First-principles data

| Compound | Space group | System | Functional | Largest long-lived d-shell local moment in the paramagnetic state [μ_B] | Highest instantaneous on-site magnetic moment of the d electrons [μ_B] | Mass enhancement m*/m |
|---|---|---|---|---|---|---|
| orthorhombic VTi3CN | Imm2 | - | PBEsol+DMFT | 0.262 | 1.858 | 1.278 |
| PtRhB2 | I-4m2 | at 4.5 GPa | PBEsol+DMFT | 0.100 | 1.250 | 1.090 |
| tetragonal Ru2HfSi2 | I4/mmm | - | PBEsol+DMFT | 0.013 | 1.411 | 1.064 |
| TaVAl | Imma | - | PBEsol+DMFT | 0.238 | 1.882 | 1.163 |